DFT results

When a free-standing 3.9 nm thick (100) film of PtAl in P213 (32 atomic layers, both faces Al/Pt-terminated and cut 0.92 Å above the next Al/Pt layer, 300 K, current along the less conductive in-plane <100> axis) is calculated with RPBE on rescaled r²SCAN geometries (remark: not checked against measurements), the Sharvin conductance per unit width is 8.95 G₀/nm, the ballistic conductance per unit area is 0.175 ×10¹⁵ S/m², the ratio of ballistic conductance per cross-sectional area to that of the bulk is 0.756 and the conductivity relative to bulk at the same constant relaxation time is 0.739.